{"formula": "NaLi₂CeBr₆", "sg": "R3", "xc": "r²SCAN+U", "electron density of states mass [m_e]": 39, "effective density of conduction states at 300 K [per cm³]": 6e+21, "distance to the next conduction band of its spin [eV]": 0.00, "distance to the conduction bottom of the other spin [eV]": 0.84, "hole density of states mass [m_e]": 26, "effective density of valence states at 300 K [per cm³]": 3.3e+21}
{"formula": "PbLaPaO₂", "sg": "I4mm", "xc": "DFT-r2SCAN", "field gradient Vzz (O) [×10²¹ V/m²]": -0.66, "field gradient's asymmetry (O)": 0.65, "quadrupole coupling size (O) [MHz]": 0.411, "highest NQR line (O) [MHz]": 0.115}
{"formula": "BaAg₂Ge₂", "sg": "I4/mmm", "xc": "DFT-r2SCAN", "mean Bader basin volume (Ba) [Å³]": 25.8, "mean Bader basin volume (Ag) [Å³]": 21.7, "mean Bader basin volume (Ge) [Å³]": 22.9}
{"formula": "TlErP2Se6", "sg": "P21", "xc": "r²SCAN+rVV10", "shear modulus [GPa]": 16.0, "Young's modulus [GPa]": 40.6, "Poisson ratio": 0.27, "density [g/cm³]": 5.88, "hydrostatic bulk modulus [GPa]": 28.9, "universal anisotropy index": 0.60}